Simulation summary

Compound, Symmetry, System, Method, Remark, Result
yttrium scandium oxide (Y₃ScO), Pm-3m, -, GGA-PBEsol, -, intraband plasma frequency ω_p (isotropic average) 3.323 eV; direction-averaged ρλ 12.74 10⁻¹⁶ Ω m²; ν_VRH 0.314; polycrystalline P-wave velocity 4.785 km s⁻¹; aggregate shear-wave velocity V_S 2.489 km s⁻¹; Debye characteristic temperature from elastic data 295.4 K
AsIn₃NSb, P3m1, uniaxial strain ε = -1% along [1-100], r²SCAN, doubtful, intraband plasma frequency ω_p (isotropic average) 2.050 eV